Compound & Case & Method & Remark & Result \\
\hline
gas-phase reaction [Ga(SMe)3]2 → 2 Ga(SMe)3 & - & a collision-limit estimate on r2SCAN-D4//PBE0-D3(BJ) & not checked against measurements & upper-bound log10 k(p→∞) at 200 °C, with k in s⁻¹ 7.1; upper-bound log10 k(p→∞) at 300 °C, with k in s⁻¹ 9.2; upper-bound log10 k(p→∞) at 400 °C, with k in s⁻¹ 10.6 \\
gas-phase reaction SnCl3(OH) → SnCl2(OH) + Cl & - & a collision-limit estimate on PBE0-D3(BJ) & not checked against measurements & upper-bound log10 k(p→∞) at 200 °C, with k in s⁻¹ -21.2; upper-bound log10 k(p→∞) at 300 °C, with k in s⁻¹ -14.5; upper-bound log10 k(p→∞) at 400 °C, with k in s⁻¹ -9.9 \\
gas-phase reaction RhCp(CO)2 → Rh(CO)2 + Cp & - & a collision-limit estimate on PBE0-D3(BJ) & not checked against measurements & upper-bound log10 k(p→∞) at 200 °C, with k in s⁻¹ -19.6; upper-bound log10 k(p→∞) at 300 °C, with k in s⁻¹ -12.6; upper-bound log10 k(p→∞) at 400 °C, with k in s⁻¹ -7.7 \\
gas-phase reaction GaMe3 → GaMe2 + Me & - & a collision-limit estimate on PBE0-D3(BJ) & not checked against measurements & upper-bound log10 k(p→∞) at 200 °C, with k in s⁻¹ -15.7; upper-bound log10 k(p→∞) at 300 °C, with k in s⁻¹ -9.8; upper-bound log10 k(p→∞) at 400 °C, with k in s⁻¹ -5.6 \\
gas-phase reaction PH2Cl → PH2 + Cl & - & a collision-limit estimate on CCSD(T)//PBE0-D3(BJ) & not checked against measurements & upper-bound log10 k(p→∞) at 200 °C, with k in s⁻¹ -18.6; upper-bound log10 k(p→∞) at 300 °C, with k in s⁻¹ -12.5; upper-bound log10 k(p→∞) at 400 °C, with k in s⁻¹ -8.2 \\
gas-phase reaction AlCl2(NiPr2) → AlCl2 + NiPr2 & - & a collision-limit estimate on ωB97M-V//PBE0-D3(BJ) & not checked against measurements & upper-bound log10 k(p→∞) at 200 °C, with k in s⁻¹ -22.7; upper-bound log10 k(p→∞) at 300 °C, with k in s⁻¹ -15.2; upper-bound log10 k(p→∞) at 400 °C, with k in s⁻¹ -10.0 \\
gas-phase reaction SnH3(iBu) → SnH3 + iBu & - & a collision-limit estimate on PBE0-D3(BJ) & not checked against measurements & upper-bound log10 k(p→∞) at 200 °C, with k in s⁻¹ -10.4; upper-bound log10 k(p→∞) at 300 °C, with k in s⁻¹ -5.3; upper-bound log10 k(p→∞) at 400 °C, with k in s⁻¹ -1.7 \\
gas-phase reaction [Zn(vinyl)Cl]2 → 2 Zn(vinyl)Cl & - & a collision-limit estimate on CCSD(T)//PBE0-D3(BJ) & not checked against measurements & upper-bound log10 k(p→∞) at 200 °C, with k in s⁻¹ 9.8; upper-bound log10 k(p→∞) at 300 °C, with k in s⁻¹ 11.3; upper-bound log10 k(p→∞) at 400 °C, with k in s⁻¹ 12.4 \\
gas-phase reaction YCl3(SMe2) → YCl3 + Me2S & - & a collision-limit estimate on ωB97M(2)//PBE0-D3(BJ) & not checked against measurements & upper-bound log10 k(p→∞) at 200 °C, with k in s⁻¹ 4.1; upper-bound log10 k(p→∞) at 300 °C, with k in s⁻¹ 6.5; upper-bound log10 k(p→∞) at 400 °C, with k in s⁻¹ 8.1 \\
gas-phase reaction Ga(nacnac) → Ga + nacnac & nacnac: N,N'-dimethyl-2,4-pentanediiminato & a collision-limit estimate on ωB97M(2)//PBE0-D3(BJ) & not checked against measurements & upper-bound log10 k(p→∞) at 200 °C, with k in s⁻¹ -25.8; upper-bound log10 k(p→∞) at 300 °C, with k in s⁻¹ -18.2; upper-bound log10 k(p→∞) at 400 °C, with k in s⁻¹ -12.8 \\
gas-phase reaction ZnCl2(AsH3) → ZnCl2 + AsH3 & - & a collision-limit estimate on CCSD(T)//PBE0-D3(BJ) & not checked against measurements & upper-bound log10 k(p→∞) at 200 °C, with k in s⁻¹ 11.8; upper-bound log10 k(p→∞) at 300 °C, with k in s⁻¹ 12.4; upper-bound log10 k(p→∞) at 400 °C, with k in s⁻¹ 12.8 \\
gas-phase reaction MoF5(NEt2) → MoF5 + NEt2 & - & a collision-limit estimate on ωB97M(2)//PBE0-D3(BJ) & not checked against measurements & upper-bound log10 k(p→∞) at 200 °C, with k in s⁻¹ -3.8; upper-bound log10 k(p→∞) at 300 °C, with k in s⁻¹ 0.4; upper-bound log10 k(p→∞) at 400 °C, with k in s⁻¹ 3.3 \\
gas-phase reaction SnCl3I → SnCl3 + I & - & a collision-limit estimate on r2SCAN-D4//PBE0-D3(BJ) & not checked against measurements & upper-bound log10 k(p→∞) at 200 °C, with k in s⁻¹ -8.0; upper-bound log10 k(p→∞) at 300 °C, with k in s⁻¹ -3.6; upper-bound log10 k(p→∞) at 400 °C, with k in s⁻¹ -0.6 \\
gas-phase reaction PtBr3 → PtBr2 + Br & - & a collision-limit estimate on PBE0-D3(BJ) & not checked against measurements; spin-orbit coupling is treated only roughly & upper-bound log10 k(p→∞) at 200 °C, with k in s⁻¹ -2.5; upper-bound log10 k(p→∞) at 300 °C, with k in s⁻¹ 0.5; upper-bound log10 k(p→∞) at 400 °C, with k in s⁻¹ 2.6 \\
the gas-phase reaction V(SiMe3)Cl3 → VCl3 + SiMe3 & - & a collision-limit estimate on CCSD(T)//PBE0-D3(BJ) & not checked against measurements; the program warned about an electronic state & upper-bound log10 k(p→∞) at 200 °C, with k in s⁻¹ -2.9; upper-bound log10 k(p→∞) at 300 °C, with k in s⁻¹ 0.9; upper-bound log10 k(p→∞) at 400 °C, with k in s⁻¹ 3.6 \\
the gas-phase reaction SiPhCl3 → SiCl3 + Ph & - & a collision-limit estimate on ωB97M(2)//PBE0-D3(BJ) & not checked against measurements & upper-bound log10 k(p→∞) at 200 °C, with k in s⁻¹ -29.0; upper-bound log10 k(p→∞) at 300 °C, with k in s⁻¹ -20.6; upper-bound log10 k(p→∞) at 400 °C, with k in s⁻¹ -14.7 \\
gas-phase reaction Mg(acac)2(OMe2) → Mg(acac)2 + Me2O & acac: acetylacetonato & a collision-limit estimate on ωB97M-V//PBE0-D3(BJ) & not checked against measurements & upper-bound log10 k(p→∞) at 200 °C, with k in s⁻¹ 12.6 \\
gas-phase reaction Zn(CH2Ph)Cl → ZnCl + CH2Ph & - & a collision-limit estimate on r2SCAN-D4//PBE0-D3(BJ) & not checked against measurements & upper-bound log10 k(p→∞) at 200 °C, with k in s⁻¹ -7.5; upper-bound log10 k(p→∞) at 300 °C, with k in s⁻¹ -2.9; upper-bound log10 k(p→∞) at 400 °C, with k in s⁻¹ 0.3 \\
gas-phase reaction Ti(CF3)(NMe2)3 → Ti(CF3)(NMe2)2 + NMe2 & - & a collision-limit estimate on ωB97M-V//PBE0-D3(BJ) & not checked against measurements; unsure, as CCSD(T) disagrees; a species has a lower, rearranged form & upper-bound log10 k(p→∞) at 200 °C, with k in s⁻¹ -16.2; upper-bound log10 k(p→∞) at 300 °C, with k in s⁻¹ -9.7; upper-bound log10 k(p→∞) at 400 °C, with k in s⁻¹ -5.2 \\
the gas-phase reaction WF2 → WF + F & - & a collision-limit estimate on ωB97M(2)//PBE0-D3(BJ) & not checked against measurements; spin-orbit coupling is treated only roughly; a ground state's spin is unsure & upper-bound log10 k(p→∞) at 200 °C, with k in s⁻¹ -49.7; upper-bound log10 k(p→∞) at 300 °C, with k in s⁻¹ -37.9; upper-bound log10 k(p→∞) at 400 °C, with k in s⁻¹ -29.6 \\
gas-phase reaction InHF2 → InHF + F & - & a collision-limit estimate on PBE0-D3(BJ) & not checked against measurements & upper-bound log10 k(p→∞) at 200 °C, with k in s⁻¹ -32.6; upper-bound log10 k(p→∞) at 300 °C, with k in s⁻¹ -23.9; upper-bound log10 k(p→∞) at 400 °C, with k in s⁻¹ -17.9 \\
the gas-phase reaction WCl(OH)5 → W(OH)5 + Cl & - & a collision-limit estimate on ωB97M-V//PBE0-D3(BJ) & not checked against measurements & upper-bound log10 k(p→∞) at 200 °C, with k in s⁻¹ -12.4; upper-bound log10 k(p→∞) at 300 °C, with k in s⁻¹ -7.3; upper-bound log10 k(p→∞) at 400 °C, with k in s⁻¹ -3.7 \\
gas-phase reaction AsCl3 → AsCl2 + Cl & - & a collision-limit estimate on ωB97M-V//PBE0-D3(BJ) & not checked against measurements & upper-bound log10 k(p→∞) at 200 °C, with k in s⁻¹ -16.7; upper-bound log10 k(p→∞) at 300 °C, with k in s⁻¹ -10.8; upper-bound log10 k(p→∞) at 400 °C, with k in s⁻¹ -6.7 \\
gas-phase reaction GaCl2(StBu) → GaCl2 + StBu & - & a collision-limit estimate on CCSD(T)//PBE0-D3(BJ) & not checked against measurements & upper-bound log10 k(p→∞) at 200 °C, with k in s⁻¹ -17.0; upper-bound log10 k(p→∞) at 300 °C, with k in s⁻¹ -10.6; upper-bound log10 k(p→∞) at 400 °C, with k in s⁻¹ -6.1 \\
gas-phase reaction ZnMe(acac) → Zn(acac) + Me & acac: acetylacetonato & a collision-limit estimate on PBE0-D3(BJ) & not checked against measurements & upper-bound log10 k(p→∞) at 200 °C, with k in s⁻¹ -15.6; upper-bound log10 k(p→∞) at 300 °C, with k in s⁻¹ -9.7; upper-bound log10 k(p→∞) at 400 °C, with k in s⁻¹ -5.6 \\
gas-phase reaction Li(guan) → Li + guan & guan: N,N'-diisopropyl-2-dimethylamidoguanidinato & a collision-limit estimate on ωB97M-V//PBE0-D3(BJ) & not checked against measurements & upper-bound log10 k(p→∞) at 200 °C, with k in s⁻¹ -23.5; upper-bound log10 k(p→∞) at 300 °C, with k in s⁻¹ -16.4; upper-bound log10 k(p→∞) at 400 °C, with k in s⁻¹ -11.5 \\
gas-phase reaction [CaMe2]2 → 2 CaMe2 & - & a collision-limit estimate on ωB97M-V//PBE0-D3(BJ) & not checked against measurements & upper-bound log10 k(p→∞) at 200 °C, with k in s⁻¹ -4.2; upper-bound log10 k(p→∞) at 300 °C, with k in s⁻¹ -0.2; upper-bound log10 k(p→∞) at 400 °C, with k in s⁻¹ 2.6 \\
gas-phase reaction TeF → Te + F & - & a collision-limit estimate on r2SCAN-D4//PBE0-D3(BJ) & not checked against measurements; spin-orbit coupling is treated only roughly & upper-bound log10 k(p→∞) at 200 °C, with k in s⁻¹ -23.1; upper-bound log10 k(p→∞) at 300 °C, with k in s⁻¹ -16.4; upper-bound log10 k(p→∞) at 400 °C, with k in s⁻¹ -11.7 \\
the gas-phase reaction [La(OMe)3]2 → 2 La(OMe)3 & - & a collision-limit estimate on ωB97M(2)//PBE0-D3(BJ) & not checked against measurements & upper-bound log10 k(p→∞) at 200 °C, with k in s⁻¹ -4.5; upper-bound log10 k(p→∞) at 300 °C, with k in s⁻¹ -0.3; upper-bound log10 k(p→∞) at 400 °C, with k in s⁻¹ 2.6 \\
the gas-phase reaction Ag(guan) → Ag + guan & guan: N,N'-diisopropyl-2-dimethylamidoguanidinato & a collision-limit estimate on ωB97M(2)//PBE0-D3(BJ) & not checked against measurements & upper-bound log10 k(p→∞) at 200 °C, with k in s⁻¹ -5.4; upper-bound log10 k(p→∞) at 300 °C, with k in s⁻¹ -1.5; upper-bound log10 k(p→∞) at 400 °C, with k in s⁻¹ 1.2 \\
gas-phase reaction Ge(NMe2)3(OiPr) → Ge(NMe2)2(OiPr) + NMe2 & - & a collision-limit estimate on ωB97M(2)//PBE0-D3(BJ) & not checked against measurements & upper-bound log10 k(p→∞) at 200 °C, with k in s⁻¹ -14.5; upper-bound log10 k(p→∞) at 300 °C, with k in s⁻¹ -8.4; upper-bound log10 k(p→∞) at 400 °C, with k in s⁻¹ -4.1 \\
gas-phase reaction Ti(C5Me5)Br3 → Ti(C5Me5)Br2 + Br & - & a collision-limit estimate on ωB97M-V//PBE0-D3(BJ) & not checked against measurements; the functionals disagree widely & upper-bound log10 k(p→∞) at 200 °C, with k in s⁻¹ -12.8; upper-bound log10 k(p→∞) at 300 °C, with k in s⁻¹ -7.6; upper-bound log10 k(p→∞) at 400 °C, with k in s⁻¹ -4.0 \\